HSE06 on r2SCAN geometries predicts that an O atom (bonded to 2 In and 1 Zn; to 3 In and 1 Zn without the defect; 2.75 Å from the defect) at an O vacancy holding one H (charge -1; as H on metal; the missing O was bonded to 1 In, 1 Ga and 2 Zn; nearest metals Ga at 2.0 Å, In at 2.1 Å, Zn at 2.3 Å, Zn at 2.4 Å and In at 3.6 Å) in amorphous-phase InGaZnO4 (remark: such values missed their lab check; a learned potential made the glass; it may ionize in a larger cell; metals trap two of the electrons, and in HSE06 such forms are almost never as stable as charge +1; the sign means little, as η is near 1) has a quadrupole coupling C_Q of ¹⁷O of 2.09 MHz.